{"compound": "Ag3F8", "space_group": "P21/c", "method": "r2SCAN", "density of states within about 0.4 eV of the Fermi level [states/eV per atom]": 0.274}
{"compound": "MgRuCoGe", "space_group": "F-43m", "system": "(110) surface, 6.3 Å film", "method": "r2SCAN+rVV10", "calculated band gap [eV]": 0.00}
{"compound": "tetragonal BaSr2AlO4F", "space_group": "I4/mcm", "system": "In substituting for Sr (In_Sr), site fraction 1/8", "method": "optB88-vdW", "remark": "doubtful: it includes the strain energy of another functional's geometry", "substitution energy [eV]": 5.19}
{"compound": "monoclinic Sc2VC2", "space_group": "C2/c", "system": "(010) surface plane, 19.3 Å thick", "method": "HSE06", "remark": "doubtful: it includes the strain energy of another functional's geometry", "surface energy [J/m2]": 2.26}